Formula; Case; Functional; Remark; Initial-state Zn 1s binding-energy shift (relative to its element's mean in the defect-free film) [eV]; Initial-state Zn 1s binding-energy shift (relative to the same atom without the defect) [eV]
InGaZnO4 (amorphous, low density, 5.53 g/cm³); "Zn atom (bonded to 6 O; 3.95 Å from the defect) at an O vacancy (charge 0; the missing O was bonded to 2 In and 1 Ga; nearest metals Ga at 1.8 Å, In at 1.8 Å, In at 2.7 Å, Ga at 2.9 Å and Zn at 3.3 Å)"; r2SCAN meta-GGA; "not checked against measurements; a learned potential made the glass; with the core hole its sign may differ"; -0.92; -0.20